Calculated properties

We ran HSE on Sb3SI4Cl3 in P3m1, no. 156 and found that its theoretical band gap energy Eg of the free-standing monolayer is 2.36 eV.